Calculated properties

When the aqueous equilibrium [Ag(H2O)4]⁺ + C3H3N2⁻ ⇌ [Ag(C3H4N2)(OH)] + 3 H2O (ligand, in any protonation state: pyrazole) is calculated with r2SCAN-D4/SMD//B3LYP-D4 with 12 explicit outer waters (remark: the same calculation in ωB97M-V/SMD missed its lab check; the method's mean absolute error on like measurements is 1.9 log units), the log10 of the binding constant at 25 °C is 8.2. When gaseous RhF(NH2)⁻ (triplet, anion of: amidofluororhodium) is calculated with ωB97M-V//ωB97X-D3(BJ) (remark: the singlet is spin-contaminated, so the true gap is probably about twice this), the electronic energy of the singlet relative to the triplet is 0.24 eV.